Calculated properties

amorphous InGaZnO4 generated with a cooling rate of 3 K/ps, O atom (bonded to 1 In, 1 Ga and 1 Zn; 3.88 Å from the defect) at an O vacancy holding one H (charge +1; as H on metal; the missing O was bonded to 3 In; nearest metals In at 1.9 Å, In at 2.2 Å, In at 2.3 Å, Ga at 2.9 Å and Ga at 3.5 Å)
functional: LAK on r²SCAN geometries
remark: such values missed their lab check; a learned potential made the glass
quadrupole coupling C_Q of ¹⁷O: -4.55 MHz